Q: What does HSE06 on r²SCAN geometries give for an O atom (bonded to 2 Ga and 1 Zn; 3.33 Å from the defect) at an O vacancy holding one H (charge -1; as H on metal; the missing O was bonded to 1 Ga and 3 Zn; nearest metals Zn at 2.0 Å, Ga at 2.2 Å, Zn at 2.5 Å, Zn at 2.5 Å and Zn at 2.7 Å) in amorphous InGaZnO4 of low density (5.53 g/cm³) (remark: such values missed their lab check; a learned potential made the glass; it may ionize in a larger cell; metals trap two of the electrons, and in HSE06 such forms are almost never as stable as charge +1)?
A: The oxygen-17 quadrupolar coupling C_Q is 5.67 MHz.